First-principles data

HSE06 gives S₂Se₃Sn₄ [C2/m, #12] a calculated band gap with SOC of 0.00 eV.
r²SCAN gives Al₁₅Ir₇Ti₈ [Imm2, #44] a partial DOS of Ti 3d states at EF per eV and Ti atom of 1.09, a partial DOS of Ir 5d states at EF per eV and Ir atom of 0.33 and a partial DOS of Al 3p states at EF per eV and Al atom of 0.23.
r²SCAN predicts that RhZn₃ [Pm3̄m, #221] has an unscreened Drude plasma energy of 6.67 eV, a lowest plasmon frequency of 14.81 eV, a localized surface plasmon resonance quality factor −ε1/ε2 at 633 nm of 0.96, a fraction of incident sunlight absorbed by an opaque specimen of 35 %, a luminous transmittance T_lum for a 10 nm thin film of 55 % and a mean ε2 over 800–2500 nm (interband only, no Drude term) of 20.
r²SCAN gives NaBaAgH4 [P3m1] a minimum silver–hydrogen bond distance d_min of 1.77 Å, a minimum sodium–hydrogen bond distance d_min of 2.16 Å and a minimum barium–hydrogen bond distance d_min of 2.59 Å.
r2SCAN+rVV10 predicts that PdSrTe [P6₃/mmc, #194] has a mean Bader effective charge QB of Sr of 1.45 e, a mean Bader effective charge QB of Pd of -0.64 e and a mean Bader effective charge QB of Te of -0.81 e.
r²SCAN gives Ge₂HfNi₄Sc₂Si₂ [Immm, #71] a real part of the dielectric constant at a wavelength of 633 nm of 5.7 and a dielectric loss factor ε″ at 633 nm wavelength of 18.
HSE06 gives IrBiSb [P21/c] a calculated minimum direct band gap of 0.61 eV, a calculated band gap with SOC of 0.28 eV and a calculated Eg^dir (with SOC) of 0.59 eV.
r²SCAN predicts that Ti2IrZn2 [Cmmm] has a mean Ti spin moment together with the spin it induces in its surroundings of 0.72 μ_B.